First-principles data

Mg3CdSe2Te2 (R3m) | PBEsol (remark: without LO-TO splitting) | top optical phonon: 315 cm⁻¹
In4AsPSb2 (Cm), +2.4% [010]/[100] shear strain | HSE06 | calculated smallest direct gap: 0.297 eV | energy relative to the unstrained cell: 1.225 meV/atom | shear stress: 0.537 GPa
BiSbAlS4I (Cm) | r²SCAN+D3(BJ) (remark: doubtful) | hole mass (harmonic mean over directions): 0.820 m_e
CuZrGe (I4/mmm), on the lattice of CuTiGe | HSE06 | density of states within about 0.2 eV of the Fermi level: 0.225 states/eV per atom
NbRh3 (Pm-3m), -3% biaxial strain in the (110) plane | HSE06 | density of states within about 0.2 eV of the Fermi level: 0.357 states/eV per atom | mean Fermi velocity: 7.056 10⁵ m/s | energy relative to the unstrained cell: 51.56 meV/atom | mean in-plane stress, positive in tension: -19.78 GPa
ScAlN2 (Pmc21), +0.75% uniaxial strain along [010] | PBEsol (remark: doubtful) | uniaxial stress, positive in tension: 0.834 GPa
FeNi2Ge (Fm-3m) | LDA | lowest optical phonon at the zone centre (negative if imaginary): 162.0 cm⁻¹
Sr2ScTaO6 (P4/mmm), with the lattice vectors of Ba2ScTaO6 | HSE06 | calculated band gap: 4.5 eV
Y4Co4Si3Ge (I4mm) | PBEsol+DMFT | largest lasting moment of a d shell in the paramagnet: 0.206 μB | largest instantaneous moment of a d shell: 1.406 μB | mass enhancement of the quasiparticles: 1.165
Ga3Al2BP6 (P3m1) | PBEsol | mean electron mass: 0.23 electron masses
TlK2InCl4 (P2/m) | HSE06 | mean distance from the Tl site to its 6 nearest neighbours: 3.255 Å
ZrSiO4 (I-4m2) | SCAN0 | calculated smallest direct gap: 5.957 eV
half-Heusler ZrCoAs | TASK | hole mass (harmonic mean over directions): 1.097 m_e
Mo4Pt3Ag (Cmm2) | PET-OMat-S (machine-learned potential) | shear modulus (Hill average): 107.8 GPa | Young's modulus (Hill average): 281.4 GPa | Poisson's ratio (Hill average): 0.305 | longitudinal speed of sound in a polycrystal: 5.175 km/s | transverse speed of sound in a polycrystal: 2.740 km/s | elastic Debye temperature: 365.2 K
SbTeSe (P-1) | vdW-DF3-opt2 | calculated band gap: 0.0 eV
AuMnS2 (R-3m), with the lattice vectors of AuCoS2 | TASK | net moment: 1.0 μB per atom
Sn3Pb3S2Se4 (C2), +0.5% isotropic strain within the (010) plane | PET-OMat-S (machine-learned potential) | energy relative to the unstrained cell: 0.341 meV/atom | mean in-plane stress, positive in tension: 0.391 GPa
LaCo2Ga2B (P4/mmm) | HSE06 | transverse speed of sound in a polycrystal: 3.348 km/s | elastic Debye temperature: 443.9 K
Hf2SSeTe2 (P3m1) | rVV10 (remark: without LO-TO splitting) | top optical phonon: 266 cm⁻¹
Cd2HgZnS4 (P3m1) | r2SCAN | lowest optical phonon at the zone centre (negative if imaginary): 23.89 cm⁻¹ | mean lattice thermal conductivity at 300 K: 2.204 W/(m K) | lattice thermal conductivity across the c axis at 300 K: 2.644 W/(m K) | lattice thermal conductivity along the c axis at 300 K: 1.325 W/(m K) | mean lattice thermal conductivity at 300 K with a single isotope of each element: 2.245 W/(m K)
Sn2ZrS4Se2 (P3m1) | MACE-MPA-0+D3(BJ) (machine-learned potential) | bulk modulus: 38 GPa
Ni3PtSi8 (Pm-3m) | PBEsol | calculated band gap: 0.0 eV
AgB (R-3m) | HSE06 | density of states within about 0.2 eV of the Fermi level: 0.203 states/eV per atom
AlB5P5As (Pm), +2% [010] uniaxial strain, lateral dimensions fixed | PBEsol | density of states within about 0.4 eV of the Fermi level: 0.067 states/eV per atom | energy relative to the unstrained cell: 3.621 meV/atom | uniaxial stress, positive in tension: 4.642 GPa